Computed values

When a lone Fe ad-atom on Au(111) is calculated with RPBE (remark: the same calculation in r2SCAN+rVV10 missed its lab check on barriers), the hopping diffusion barrier E_hop along the lowest-barrier direction is 0.086 eV. We ran RPBE on a single W adatom on bare CoSi2(111), ending in a Si-Co-Si trilayer (remark: the same calculation in r2SCAN+rVV10 missed its lab check on barriers) and found that its hopping diffusion barrier E_hop along the lowest-barrier direction is 2.757 eV. When one C atom adsorbed on a monolayer of h-BN is calculated with HSE06//r2SCAN+rVV10 (remark: the same calculation in r2SCAN+rVV10 missed its lab check on barriers; the adatom is metastable, as it's lower once it enters or rearranges the surface; assumes that the spin changes freely along the path), the hopping diffusion barrier E_hop along the lowest-barrier direction is 0.619 eV. When an adsorbed Sn monomer on clean NiSi(010) (Miller indices referred to the Pnma cell with shortest edge b) is calculated with rev-vdW-DF2 (remark: the same calculation in r2SCAN+rVV10 missed its lab check on barriers; probably depends on the cell's size; the thin slab distorts; the surface is metastable, as it has a lower form), the hopping diffusion barrier E_hop along the lowest-barrier direction is 0.619 eV and the activation energy for adatom hopping in the second easiest direction is 0.673 eV. We ran r2SCAN+rVV10 on a lone Ni ad-atom on W(211) (remark: this method missed its lab check on barriers; the program warned about an electronic state; the slab's magnetism may be an artefact) and found that its hopping diffusion barrier E_hop along the lowest-barrier direction is 0.522 eV and its activation energy for adatom hopping in the second easiest direction is 1.256 eV. When a lone O ad-atom on Al(100) is calculated with DFT-PBEsol (remark: the same calculation in r2SCAN+rVV10 missed its lab check on barriers; the adatom is metastable, as it's lower once it enters or rearranges the surface; it may sink or react before it hops; the adatom is partly embedded, or the surface buckles under it), the hopping diffusion barrier E_hop along the lowest-barrier direction is 0.347 eV. We ran r2SCAN+rVV10 on a lone Sn ad-atom on Ru(0001) (remark: this method missed its lab check on barriers; the program warned about an electronic state) and found that its hopping diffusion barrier E_hop along the lowest-barrier direction is 0.113 eV. When a single Mo adatom on Cu(111) with Mo in a quarter of its top layer is calculated with r2SCAN+rVV10 (remark: not checked against measurements; functionals disagree on its spin; the added element's arrangement is assumed), the hopping diffusion barrier E_hop along the lowest-barrier direction is 0.483 eV and the activation barrier for atomic exchange between the adatom and the surface layer is 0.722 eV.